Simulation summary

Mg3La, slab cut parallel to the (0001) plane, about 8 Å thick, with Sc for the outermost La by vdW-DF-cx => work function Φ 2.89 eV
ordered HfS0.2Se1.8 [P3m1, no. 156], neutral O at an interstitial site (O_{i}), 45-atom cell by HSE06+D3(BJ) => calculated width of the largest electronic gap close to EF 0.860 eV, calculated energy of the lowest unoccupied state relative to the highest occupied state 0.860 eV
NbSe2Cl2 [P-1, no. 2], two-dimensional (2D) nanosheet, 2 layers by HSE12 => calculated lowest direct band-gap energy E_dir 2.386 eV
BaAgSi [P63/mmc, no. 194], (11-20) slab, 10.9 Å film by r²SCAN+SOC => work function Φ 3.11 eV
Hf4NbC2N3 [Cm, no. 8], neutral Hf vacancy defect (VHf) (site 2 of 4), 30-atom cell by r2SCAN meta-GGA => mean density of states in a window of roughly ±0.4 eV centred on EF 0.224 states/eV per atom
PtSeTe [P21/m, no. 11], substitutional P on the Te site (PTe), 25% P by LAK (remark: doubtful: it relaxed to a cell whose proportions differ from the given one's by over 8%) => mean density of states in a window of roughly ±0.4 eV centred on EF 0.229 states/eV per atom
Co5Si [P4/mmm, no. 123], (110) slab, 3.6 Å film by HSE06 hybrid DFT (remark: doubtful: the cells may be in different spin or electronic states, so their differences needn't come from the stated change) => magnetic moment 1.52 Bohr magnetons per atom
Ni3In7 [Im-3m, no. 229], substitutional Pb on the In site (PbIn) (4-fold site), 1 in 28 by HSE06 hybrid DFT => mean density of states in a window of roughly ±0.4 eV centred on EF 0.203 states/eV per atom
TiNbO4 [Pmma, no. 51], (100) slab, 7.8 Å film by PBEsol+DMFT => maximum dynamically screened moment of a d shell in the paramagnetic state 0.859 μ_B, largest unscreened (instantaneous) d-shell local moment 1.498 μ_B
HfSe4 [P4/mcc, no. 124] by PET-OMAD-S (machine-learned potential) => elastic tensor component C44 25.07 GPa, highest Gamma-point phonon wavenumber of the calculated cell 226.8 cm^-1, Poisson's ratio (Voigt–Reuss–Hill average) 0.169, longitudinal wave velocity of the polycrystalline aggregate 3.609 km/s, polycrystalline shear wave velocity 2.277 km/s, ΘD (elastic) 259.9 K
In3Ga3P4As2 [Pmm2], neutral As vacancy (next to 2 Ga and 2 In), 24-atom cell by DFT-LDA => calculated energy of the lowest unoccupied state relative to the highest occupied state 0.000 eV
SnSb2Te4 [R-3m, no. 166], substitutional Mo on the Sn site (MoSn), 1 in 4 by r²SCAN+rVV10 (remark: doubtful: the moment doesn't fit the electron count, so bands are partly filled on this k-mesh) => net μ_spin per cell 3.481 μ_B, largest atomic spin magnetic moment 2.443 μ_B